Simulation summary

CCSD(T)//ωB97X-D3(BJ) predicts that the gas-phase dissociative ionization e⁻ + YH(vinyl)2 → Y(vinyl)2⁺ + H + 2 e⁻ (remark: not checked against measurements) has a thermochemical threshold energy at 0 K of 8.49 eV.
B2GP-PLYP-D3(BJ)//ωB97X-D3(BJ) gives the gas-phase electron-impact dissociative ionization e + WO₂H → WO₂⁺ + H + 2e (remark: not checked against measurements) a thermochemical threshold energy at 0 K of 11.87 eV.
r2SCAN-D4//ωB97X-D3(BJ) predicts that H⁻ formation from gaseous TiH₂Cl by electron-induced ion-pair dissociation, leaving TiHCl⁺ (remark: not checked against measurements) has a thermochemical threshold energy at 0 K of 9.59 eV.
r2SCAN-D4//ωB97X-D3(BJ) predicts that the gas-phase dissociative electron attachment e⁻ + PH2(NEt2) → PH2 + NEt2⁻ (remark: not checked against measurements) has a thermochemical threshold energy at 0 K of 1.81 eV.
PBE0-D3(BJ)//ωB97X-D3(BJ) predicts that the gas-phase dissociative ionization e⁻ + Ru(N2) → Ru + N2⁺ + 2 e⁻ (remark: not checked against measurements; an atom's spin-orbit lowering may be too small) has a thermochemical threshold energy at 0 K of 16.42 eV.
r2SCAN-D4//ωB97X-D3(BJ) predicts that dissociative electron attachment to gas-phase SiClBrI₂ yielding I⁻ and SiClBrI (remark: not checked against measurements) has a thermochemical threshold energy at 0 K of -0.20 eV.
CCSD(T)//ωB97X-D3(BJ) predicts that the gas-phase ion-pair formation e⁻ + As(O)H → AsH⁺ + O⁻ + e⁻ (remark: not checked against measurements) has a thermochemical threshold energy at 0 K of 12.81 eV.
PBE0-D3(BJ)//ωB97X-D3(BJ) predicts that the gas-phase dissociative electron attachment e⁻ + InMe(OSiMe3) → In(OSiMe3)⁻ + CH3 (remark: not checked against measurements) has a thermochemical threshold energy at 0 K of 0.26 eV.